First-principles data

## amorphous-state AlOF, ligand transfer F* + HCOOH → HCOO* + HF, which hands HCOO to a top Al atom (originally bonded to 4 F and 2 O), 1.39 nm² cell
ωB97M-V//r²SCAN+rVV10 results
remark: r2SCAN+rVV10 missed its lab check on barriers; a higher saddle may lie on the way; one site of one small amorphous model; the barrier may be largely the molecule's release from another site; the starting site has a lower form
transition-state energy relative to the separated reactants: 0.33 eV
Ea,reverse relative to an intermediate: 0.65 eV

## glassy In2O3, In atom (bonded to 6 O at 2.14 to 2.45 Å), defect-free, quenched sample 5
LAK on r²SCAN geometries results
remark: such values missed their lab check, which had only other elements; a learned potential made the glass
¹¹⁵In NQCC (C_Q): 252 MHz

## hydroxyl-terminated hexagonal La2O3(0001) with a surface OH density of 10.0 nm⁻², band of the O-H stretch of weakly hydrogen-bonded OH bonded to Hf and two La (one mode per cell) at the reacting site after the step O-HfCl3* + H2O → O-HfCl2(OH)* + HCl (earlier: HfCl4 binds at O-H and loses Cl as HCl), 1.2 nm² cell
PBEsol results
remark: such values missed their lab check in r2SCAN+rVV10; one of several forms of this termination; the product may have lower forms
vibrational frequency in the harmonic approximation: 3569 cm-1

## m-ZrO2, (Cl(O)–Sc(Zr)) defect complex, charge -1, spin 1/2, on the O site with 3 Zr at a mean 2.09 Å, about C1 symmetry, nucleus: Zr with 6 O at 2.11 to 2.28 Å and 1 Cl at 2.44 Å, with the most spin
DD-PBE0 on HSE06 geometries results
spin-up minus spin-down electron count in the atom's Voronoi cell: 0.366 electrons